First-principles data

Task: estimate the r2SCAN result for Cs<sub>3</sub>Ir<sub>6</sub>Ge<sub>5</sub>Si (Imm2).
Answer: formation energy -0.35 eV per atom

Q: What does r2SCAN give for Ca<sub>2</sub>LaYGa<sub>2</sub>O<sub>8</sub> (P2<sub>1</sub>/m)?
A: The formation energy is -3.07 eV per atom.

Task: estimate the r2SCAN result for NaSr<sub>4</sub>SiS<sub>4</sub> (P-42<sub>1</sub>m).
Answer: formation energy -1.96 eV per atom

Task: estimate the r²SCAN+U+rVV10 result for Li2Ni4O5 (P-3m1).
Answer: formation energy -1.43 eV per atom

Q: What does r2SCAN give for Zn2GeSiN4 (I-4)?
A: The formation energy is -0.63 eV per atom.

Task: estimate the r2SCAN result for Sc6Mg6ReAu11Sn12 (Pm).
Answer: formation energy -0.55 eV per atom

Task: estimate the HSE06 result for SrTa2O6 (P4/m).
Answer: formation energy -3.08 eV per atom

Task: estimate the r2SCAN result for V<sub>3</sub>Ni<sub>10</sub>Cu<sub>5</sub>Pb<sub>2</sub> (Amm2).
Answer: formation energy -0.11 eV per atom

Task: estimate the r²SCAN+U result for NaFeO3 (Imma).
Answer: formation energy -1.23 eV per atom

Q: What does r²SCANh give for HgZn<sub>15</sub>Si<sub>16</sub>N<sub>32</sub> (P1)?
A: The formation energy is -0.94 eV per atom.

Task: estimate the r2SCAN result for AlSi<sub>2</sub>B<sub>2</sub>O<sub>5</sub>N<sub>2</sub>(OH) (C2).
Answer: formation energy -2.39 eV per atom

Q: What does r²SCAN+rVV10 give for RaPo (Fm-3m)?
A: The formation energy is -1.75 eV per atom.

Task: estimate the r2SCAN result for Ba4Te3 (R-3m).
Answer: formation energy -1.78 eV per atom

Q: What does r2SCAN give for LiHfRh<sub>4</sub>Ga<sub>2</sub> (P4/mmm)?
A: The formation energy is -0.85 eV per atom.

Task: estimate the r²SCAN+U result for VBO<sub>4</sub> (P-43n).
Answer: formation energy -2.40 eV per atom

Task: estimate the r²SCAN+rVV10 result for CsAgHg<sub>2</sub>Si<sub>2</sub>Te<sub>6</sub> (P-1).
Answer: formation energy -0.31 eV per atom

Task: estimate the r2SCAN result for KYZrO4 (Pbcm).
Answer: formation energy -3.33 eV per atom

Task: estimate the r²SCAN+rVV10 result for In<sub>7</sub>P<sub>5</sub>Te<sub>3</sub> (R3m).
Answer: formation energy -0.34 eV per atom

Q: What does HSE06 give for Al8SbP7 (P3m1)?
A: The formation energy is -0.65 eV per atom.

Task: estimate the r2SCAN result for Ti<sub>2</sub>TcPd<sub>5</sub> (Pmmm).
Answer: formation energy -0.49 eV per atom

Task: estimate the r2SCAN result for rhombohedral Mn<sub>5</sub>Al<sub>8</sub>.
Answer: formation energy -0.18 eV per atom
Measurements on it find a formation enthalpy of -40.8 kcal/mol (298 K).

Q: What does r²SCAN+rVV10 give for MgHgTe<sub>2</sub> (I-42d)?
A: The formation energy is -0.58 eV per atom.

Task: estimate the r²SCAN+rVV10 result for Hf3Si4Se2 (I4/mmm).
Answer: formation energy -0.89 eV per atom

Task: estimate the r²SCAN+rVV10 result for NaLiAl<sub>2</sub>Te<sub>4</sub> (I-42m).
Answer: formation energy -0.76 eV per atom